{"compound": "monoclinic Co₅MnAu₆O₁₂", "space_group": "No. 12", "method": "HSE06", "formation energy [eV/atom]": -0.9}
{"compound": "cubic Sr₃Ga₂V₃O₁₂", "space_group": "No. 230", "method": "HSE06", "calculated band gap [eV]": 2.7}
{"compound": "orthorhombic KBaAlTe₃", "space_group": "No. 62", "system": "Be at the Al position", "method": "the study of a defect (r²SCAN+rVV10, against HSE06's band edges, with one trapped carrier's self-interaction removed)", "dopant's formation energy in mid-gap [eV]": 0.32}
{"compound": "Rb4Ag2H3I4F5", "space_group": "P1", "system": "(01-1) surface", "method": "r²SCAN+rVV10", "surface energy [J/m2]": 0.2}